DFT results

Within r2SCAN+rVV10, the band of the Si-O stretch of O bonded to Hf and Si (mixed with the Hf-O stretch of O bonded to Hf and Si; one mode per cell) at the reacting site before the step O-HfCl3* + tBuOH → O-HfCl2(OtBu)* + HCl (earlier: HfCl4 binds at O-H and loses Cl as HCl) on SiO2(101) (α-cristobalite, 4.9 single silanols/nm²) (1.6 nm² per periodic cell) (remark: such values missed their lab check in r2SCAN+rVV10) is found to have a harmonic wavenumber of 1030 cm-1 and a harmonic wavenumber with D in place of H of 1032 cm-1.
Within r²SCAN, an In atom (bonded to 5 O; 3.18 Å from the defect) at an O vacancy holding one H (charge -1; as H on metal; the missing O was bonded to 3 In; nearest metals In at 1.7 Å, In at 1.9 Å, In at 2.3 Å, Zn at 3.0 Å and In at 3.8 Å) in In-Zn-O in the amorphous phase (In:Zn at. ratio 5:1) (remark: such values missed their lab check, which had only other elements; a learned potential made the glass; it may ionize in a larger cell; metals trap two of the electrons, and in HSE06 such forms are almost never as stable as charge +1) is found to have a quadrupole coupling C_Q of ¹¹⁵In of 237 MHz and a field-gradient asymmetry η of 0.76.
Within LAK on r2SCAN geometries, an In atom (bonded to 5 O; 3.44 Å from the defect) at interstitial H (charge +1; as a hydroxyl; nearest metals In at 2.4 Å, In at 2.6 Å, In at 2.7 Å, In at 2.9 Å and In at 3.0 Å) in non-crystalline In2O3 (remark: such values missed their lab check, which had only other elements; a learned potential made the glass) is found to have a quadrupole coupling C_Q of ¹¹⁵In of 226 MHz.
Within TASK on r2SCAN geometries, manganese-doped In2O3 (Ia-3) containing 9.5×10²⁰ cm⁻³ of substitutional Mn_In (3.12% of that sublattice) (periodic neutral impurity centers of point group 2, first coordination shell of 6 O, pristine r2SCAN lattice vectors, non-SOC calculation) (remark: not checked against measurements; another form is close in energy, and other methods may prefer it) is found to have a band velocity relative to the undoped band's (corrected for the array's band folding, conduction band, at the level that one electron per dopant would reach) of 0.98, a spectral weight kept by the unfolded band (conduction band, at the level that one electron per dopant would reach) of 98 %, a share of the band on Mn (conduction band, at the level that one electron per dopant would reach) of 0.6 % and a share of the band on the replaced atom before doping (conduction band, at the level that one electron per dopant would reach) of 1.7 %.
RhCl3 adsorbed on Al/Rh-terminated RhAl(110) precovered with 15.8 Rh per nm² (1.01 nm² cell) was studied in optB88-vdW//rev-vdW-DF2 (remark: the same calculation in rev-vdW-DF2 missed its lab check on clean surfaces; the surface itself rearranges; it may split as it lands), where its adsorption energy (negative if bound) equals -5.26 eV.
Within LAK on r2SCAN geometries, an O atom (bonded to 1 In and 3 Zn; 3.71 Å from the defect) at interstitial H (charge +1; as a hydroxyl; nearest metals Zn at 2.4 Å, Ga at 2.7 Å, Zn at 2.8 Å, Ga at 2.8 Å and Zn at 2.9 Å) in amorphous InGaZnO4 of low density (5.53 g/cm³) (remark: such values missed their lab check; a learned potential made the glass) is found to have a quadrupole coupling C_Q of ¹⁷O of 2.76 MHz.
Within rev-vdW-DF2, O3 on Ru(0001) precovered with C(CH2)3 (trimethylenemethane) at 2.9 per nm² (1.02 nm² cell, tmm: trimethylenemethane) (remark: the program warned about an electronic state; includes a transfer of charge that depends on the cell, and is probably overstated; an adsorbed state may be short-lived; only a state on top of the layer, and a chemisorbed one may have been missed; it may split as it lands) is found to have a longest O-O bond length within the adsorbate of 1.33 Å.
The band of the O-H stretch of weakly hydrogen-bonded OH bonded to three La (the higher in wavenumber of 2 such; one mode per cell) at the reacting site after the step O-HfCl3* + H2O → O-HfCl2(OH)* + HCl (earlier: HfCl4 binds at O-H and loses Cl as HCl) on hydroxylated hexagonal La2O3(0001) surface with 10.0 OH/nm² (1.2 nm² per periodic cell) was studied in GGA-PBEsol (remark: such values missed their lab check in r2SCAN+rVV10; one of several forms of this termination; the product may have lower forms), where its harmonic wavenumber equals 3614 cm-1.
Within rev-vdW-DF2, the reaction AlCpCl* → Al(Cp)* + Cl* on Al/Ru-terminated RuAl(110) is found to have a Al-Cl distance in the transition state (breaking bond) of 2.81 Å, a magnitude of the transition state's imaginary frequency (rigid slab) of 110 cm-1, a net Bader charge on the adsorbate in the transition state of -0.03 e and a zero-point correction to the forward barrier of -0.01 eV.
a free-standing (100) film of 6 cation layers cut from polar orthorhombic (Pca21) Hf0.5Zr0.5O2 (polar axis c, Hf and Zr in alternate planes, with 2 × (O replaced by NH) on each face per 26 Å² cell) was studied in r2SCAN+rVV10 (remark: not checked against measurements; the bare film is only metastable; sensitive to the arrangement of H), where its change in ionisation energy from the bare film (from the bulk band edge, mean of both faces) equals -1.98 eV.
antipolar orthorhombic (Pbca) Hf0.5Zr0.5O2 with Eu on 6.25% of the cation sites and compensating vacancies on 1.56% of the O sites (stress-free, one quasi-random Hf15Zr15Eu2O63 cell) was studied in r2SCAN+rVV10, where its mean Bader charge of Eu equals 2.20 e, its mean Bader charge of Hf equals 2.73 e, its mean Bader charge of Zr equals 2.69 e and its mean Bader charge of O equals -1.36 e.
the clean Ir(100) surface after uptake of 6.8 S atoms/nm² (1.18 nm² slab cell) was studied in r2SCAN+rVV10 (remark: from a provisional projection), where its mean ICOHP of the intact back bonds to Ir before the modification (surface Ir bonded to 2 S of the added atoms) equals -1.62 eV and its mean ICOHP of the intact back bonds to Ir after the modification (surface Ir bonded to 2 S of the added atoms) equals -1.37 eV.
the gas-phase dissociation MgH(NiPr2) → Mg(NiPr2) + H was studied in r2SCAN-D4//ωB97X-D3(BJ) (remark: not checked against measurements), where its bond dissociation energy at 0 K equals 2.88 eV.
the reaction CH3CH* → CH3C* + H* on Al-terminated D023-ZrAl3(110) was studied in optB88-vdW//rev-vdW-DF2 (remark: not checked against measurements), where its reaction energy (each species adsorbed separately) equals 0.58 eV.
Within r2SCAN+rVV10, initially bare Au(111), after adsorbing 10.3 F per nm² (0.87 nm² cell) (remark: a rebuilt layer, which a real surface needn't reach) is found to have a number of broken back bonds in the cell of 11.
Within PBE0-D3(BJ)/SMD//B3LYP-D4, Si–O bond cleavage in SiH(GeH3)2-OH (a cluster model of SiGe) by HF together with H3O⁺ in aqueous solution (1 M pre-complexed etchant, +3 explicit H2O, associative route) (remark: this method missed its lab check) is found to have a Gibbs energy barrier at 25 °C (largest rise from the reactants or any minimum reached first) of 47.6 kJ/mol and a log10 of the Eyring rate per bond in s⁻¹ (25 °C, 1 mol/L of preassociated etchant) of 4.5.
Ga on Mg's site next to N on O's site in MgO (Fm-3m) (charge +1, spin 1/2, about C2v symmetry, nucleus: Mg with 5 O at 2.04 to 2.13 Å and 1 N at 2.17 Å, 2.17 Å from the atom with the most spin, mean of 4 alike) was studied in r2SCAN on HSE06 geometries (remark: the isotropic part lacks core polarization), where its isotropic ²⁵Mg hyperfine coupling a equals 0.15 MHz and its axial ²⁵Mg hyperfine coupling b (A∥ = a + 2b) equals -0.98 MHz.
A surface Hf atom (bonded to 6 O, and to Cl of the adsorbate; 1.3 Å below the adsorbate-free surface's top heavy atom; one of 3 alike) beside reacted SiMe2Cl2 (split into C2H6ClSi (on Hf and O) and Cl (on Hf)) on clean monoclinic HfO2(-111) surface (adsorbed at a surface density of 0.76 × 10¹⁴ per cm²) was studied in HSE06 ΔSCF on r2SCAN+rVV10 geometries (remark: its lab check passed, but had no case like this; its calibration, in a metal, may not carry over; other products may be lower; less sure for a transition metal in a compound), where its core-level Hf 4f7/2 binding energy (from the vacuum level of the adsorbate-free surface, calibrated to one measured line) equals 21.68 eV.
An O atom (bonded to 2 In and 2 Zn at 2.00 to 2.33 Å) in amorphous In-Ga-Zn-O (In:Ga:Zn = 1:2:1) (defect-free, melt-quenched sample 6) was studied in HSE06 on r2SCAN geometries (remark: such values missed their lab check; a learned potential made the glass), where its quadrupole coupling C_Q of ¹⁷O equals 1.81 MHz.
Within HSE06, an aluminum-for-scandium substitution next to a fluorine-for-oxygen substitution in cubic scandia (ground-state structure at each charge state q) (remark: not checked against measurements) is found to have a relaxation volume (charge 0) of -5.4 Å³.
Within r²SCAN, an O atom (bonded to 3 In and 1 Zn; 3.04 Å from the defect) at an O vacancy holding one H (charge +1; as H on metal; the missing O was bonded to 3 In and 1 Zn; nearest metals In at 2.3 Å, In at 2.4 Å, In at 2.4 Å, Zn at 2.7 Å and In at 2.9 Å) in In-Zn-O in the amorphous phase (In:Zn at. ratio 2:1) (remark: such values missed their lab check; a learned potential made the glass; the structure isn't a minimum in HSE06; includes a lasting rearrangement of the glass) is found to have a quadrupole coupling C_Q of ¹⁷O of -1.25 MHz and a field-gradient asymmetry η of 0.29.
Zr(C6H5O7)(OH)2(H2O)2⁻ (aq) (capped octahedral, singlet, ligand bound by 1 alcohol O and 2 carboxyl O, protonated at carboxyl O; ligand, in any protonation state: citrate) was studied in B3LYP-D4/C-PCM with no outer waters, where its bond length from Zr to the ligand's alcohol O equals 2.080 Å, its shortest bond length from Zr to the ligand's carboxyl O equals 2.209 Å, its longest bond length from Zr to the ligand's carboxyl O equals 2.266 Å, its shortest bond length from Zr to hydroxide equals 2.033 Å, its longest bond length from Zr to hydroxide equals 2.039 Å and its shortest bond length from Zr to water equals 2.329 Å.
Within r²SCAN, the B-N interstitial pair in molybdenum (Im-3m, no. 229) (108-site supercell, B–N distance 2.86 Å, 2 shared host neighbors, B coordinated by 6 Mo and N by 6 Mo) (remark: not checked against measurements; the interaction reaches far, so further shells and periodic images may matter) is found to have a binding energy (positive if they attract) of 0.390 eV.
An O atom (bonded to 3 Ga at 1.83 to 1.98 Å) in Ga-Zn-O in the amorphous phase (Ga:Zn at. ratio 1:1) (defect-free, melt-quenched sample 8) was studied in HSE06 on r2SCAN geometries (remark: such values missed their lab check; a learned potential made the glass), where its quadrupole coupling C_Q of ¹⁷O equals 4.78 MHz.
Within r²SCAN, a nitrogen-for-oxygen substitution next to a sodium-for-zinc substitution in wurtzite zinc(II) oxide (P6_3mc, no. 186) (charge +4, C1 symmetry, local vibrational mode: the 3rd highest of 5 found about its light atoms) (remark: its lab check passed, but had no case like this; further local modes may be missing) is found to have an isotope shift of the harmonic wavenumber (¹⁵N in place of ¹⁴N at the defect's N) of -4.7 cm-1.
Sulfur hopping between interstitial positions in trinickel silicide (Pm-3m, no. 221) (H2S/H2 atmosphere at 1 bar per gas, treated as a dilute solid solution with no compound precipitation) was studied in PBEsol + harmonic transition-state theory on rescaled r2SCAN geometries and vibrations (remark: not checked against measurements; the small cell strains the interstitial, raising its energy; the small cell strains the saddle, raising its energy; one hop wasn't confirmed by a DFT saddle, so a barrier may be higher), where its log10 of the permeability in atoms/(m s) (100 °C) equals -41.1, its log10 of the permeability in atoms/(m s) (400 °C) equals -13.9 and its log10 of the permeability in atoms/(m s) (800 °C) equals -1.2.
one Cr atom on free-standing monolayer 1H-MoS2 with one S vacancy in the upper face, at 4% biaxial tension (where it lands from above, in a periodic sheet of 80 atoms) was studied in r2SCAN+rVV10, where its highest filled level relative to the vacuum (on the atom's side) equals -5.60 eV and its lowest empty level relative to the vacuum (on the atom's side) equals -5.05 eV.
Within PBEsol on rescaled r2SCAN geometries, (111) cleavage through a layer of substitutional Ir on Co sites in cobalt disilicide (Fm-3m, no. 225) (fluorite (C1) structure, 2.05 Ir atoms/nm², i.e. 1 per 4 primitive cells of the cleavage plane, no net charge in the cell, fracture between atomic planes separated by 1.53 Å, both surfaces terminated by Si) (remark: not checked against measurements) is found to have a change in the rigid work of separation per Ir atom (from the pure crystal's) of -0.45 eV, a peak traction (in rigid separation, estimated at r2SCAN's peak opening) of 27.7 GPa and a relative change in the peak traction (from the pure crystal's, estimated at r2SCAN's peak opening) of -5.1 %.
Within r2SCAN on r2SCAN+rVV10 geometries, a free-standing (0001) film of 7 cation layers cut from wurtzite (P63mc) GaN (2×2 cell, with 3 × (OH⁻ added on the positive face and H⁺ added on the negative face), doped with 1 In for Ga per 35 Å² cell, dopants in the outermost cation layer at the polarization's positive face) (remark: not checked against measurements; sensitive to the arrangement of H) is found to have a change on doping in the vacuum-level step (polarization's positive face minus polarization's negative face) of 0.11 eV.
The reaction H(g) + F* → HF(g) (abstraction by a radical) at a surface Si atom on F-passivated Si(111) (in-plane supercell area 1.15 nm²) was studied in HSE06-D3(BJ)//r2SCAN+rVV10 (remark: r2SCAN+rVV10 missed its lab check on barriers), where its activation barrier (from the adsorbed state) equals 0.99 eV, its transition-state energy (relative to the separated reactants) equals 0.97 eV, its reverse barrier (from the adsorbed products) equals 1.56 eV and its overall barrier (largest rise from any state to a later one, desorption included) equals 0.99 eV.
Within r2SCAN + T-matrix and Boltzmann transport, a manganese-for-aluminum substitution in B3 aluminum antimonide (1 × 10^20 defects per cm^3, each with charge -1 and 5 unpaired electrons, no phonon scattering by free carriers) (remark: this method missed its lab check on dopants that give free carriers; the defect's scattering is probably a little low; leaves out scattering by the defect's spin or reorientation) is found to have a lattice thermal conductivity at 300 K (free paths limited by boundaries to 20 nm) of 4.75 W/(m K), a lattice thermal conductivity at 300 K (free paths limited by boundaries to 100 nm) of 10.4 W/(m K) and a lattice thermal conductivity at 300 K (free paths limited by boundaries to 1000 nm) of 20.4 W/(m K).
Within r²SCAN, a fluorine interstitial in orthorhombic tantalum(V) nitride (remark: the guest may have taken a host atom's site) is found to have a Bader charge of the F atom (defect charge +5) of -0.79 e.